First-principles data

Crystal & Space group & Case & Functional & Theoretical band gap E_g [eV] \\
\hline
HfPdAg & I4mm, tetragonal & uniaxial strain ∥ [110]: +1% & HSE06 hybrid DFT & 0.00 \\
Mo₂VS₄Se₂ & P3m1, trigonal & - & rev-vdW-DF2 & 0.00 \\
Hf4IrZn3 & Pmmm & - & HSE06 hybrid DFT & 0.00 \\
Y₆ScInN₈ & P2/m, monoclinic & +1.6% [100] uniaxial strain, lateral dimensions fixed & evGW0@r²SCAN & 1.10 \\
C6HI2N3O6 & C2 & - & HSE06+D3 & 3.05 \\
Ni₅Al₆ & Immm, orthorhombic & - & PBEsol+SOC & 0.00 \\
Li₂HgSiSe₃Te & P1, triclinic & P1-type order, 67% pairs of dissimilar atoms & HSE06 hybrid DFT & 2.73 \\
InAl₇As₈ & Pmm2, orthorhombic & - & SCAN & 1.62 \\
TaAgGa₂ & P4/mmm, tetragonal & - & HSE06 hybrid DFT & 0.00 \\
Mo₃Ta₅ & P4/mmm, tetragonal & - & MVS & 0.00 \\
ZrTiNi₂Si₂ & P-4m2, tetragonal & - & HSE06 hybrid DFT & 0.97 \\
GaAl₄N₂As₃ & I-4m2, tetragonal & same cell size and shape as InAl₄N₂As₃ & MS-PBEl & 0.00 \\
C₁₀H₈N₂S & P-1, triclinic & external pressure of 3 GPa & HISS & 4.15 \\
Mg₃BeZn₂S₆ & Cm, monoclinic & - & GW (G0W0 from r²SCAN) & 4.82 \\
In₁₂C₂P₃N & P1, triclinic & +2.4% (001) biaxial strain, out-of-plane dimension fixed & GGA-PBEsol & 0.00 \\
MgScTi₄Ni₆ & I4/mmm, tetragonal & - & r2SCAN meta-GGA & 0.00 \\